{"compound": "ordered NaCl0.8Br0.2", "space_group": "R-3m", "method": "DFT (PBEsol)", "lattice constant a [Å]": 4.000, "lattice constant c [Å]": 49.00}
{"compound": "ordered SnS1.5Se0.5", "space_group": "P3m1", "system": "vanadium dopant on a tin site (site 4 of 4), 1 out of 12", "method": "SevenNet-0+D3(BJ) (machine-learned potential)", "substitution energy [eV]": -1.04}
{"compound": "InAl4P3As2", "space_group": "Cm", "system": "(010) surface, 4.0 Å film", "method": "hybrid DFT (HSE06)", "theoretical smallest direct gap [eV]": 2.912}
{"compound": "Bi2BrCl3I2", "system": "2D sheet", "method": "DFT (PBEsol)", "remark": "doubtful", "electron affinity [eV]": 4.31}
{"compound": "In12SSe10Te", "system": "2D sheet", "method": "LAK", "theoretical band gap [eV]": 2.47}
{"compound": "BiBr6Sb", "space_group": "R3", "system": "lead dopant on a bismuth site (PbBi), 1 out of 4", "method": "PBE+D3(BJ)", "substitution energy [eV]": 0.66}
{"compound": "Ir2Si2TaZr (100)", "space_group": "Pmn2_1", "system": "7.7 Å thick layer", "method": "DFT (PBEsol)", "density of states within about 0.2 eV of the Fermi level [states/eV per atom]": 0.684}
{"compound": "HfWN2", "space_group": "P-6m2", "system": "(11-20) surface, 4.4 Å film", "method": "DFT (PBE)", "density of states within about 0.2 eV of the Fermi level [states/eV per atom]": 0.796}
{"compound": "CdHg3Pb2S3Se3", "space_group": "P31m", "method": "DFT (LDA)", "remark": "doubtful: the cell and its end members may not have kept one structure", "energy of mixing from CdHgSSe and PbHgSSe in the P3m1 structure [meV/atom]": 2.772}
{"compound": "AlInO3", "space_group": "R3c", "method": "PW91", "theoretical band gap [eV]": 2.37}
{"compound": "Li5Sn2", "space_group": "R-3m", "method": "DFT (PBE)", "energy of formation [eV/atom]": -0.41, "lab value": "formation enthalpy -282 kJ/mol (δ)"}
{"compound": "AsLiSe2 (110)", "space_group": "C2/m", "system": "5.4 Å thick layer", "method": "PET-OMAD-S (machine-learned potential)", "surface energy [J/m2]": 0.15}